{"formula": "In2Rh", "sg": "I4/mcm", "xc": "WC", "remark": "doubtful: it includes the strain energy of another functional's geometry", "formation energy [eV/atom]": -0.32}